DFT results

When He_i at a pure-edge threading dislocation with b = 1/3⟨11-20⟩ in hexagonal SiC (P63mc, hexagonal) (4H crystal, dislocation running along [0001], b = 1/3⟨11-20⟩, plane of glide (1-100), energetically preferred core of those found, line coverage of one defect per 10.1 Å) is calculated with r²SCAN, the distance from He to its nearest atom (at the core, charge 0) is 1.80 Å, the Löwdin charge of He (at the core, charge 0) is 0.15 e, the distance of its best site from the core's centre (charge 0) is 0.8 Å and the excess Voronoi volume of its best site in the clean core (charge 0) is 25.6 %.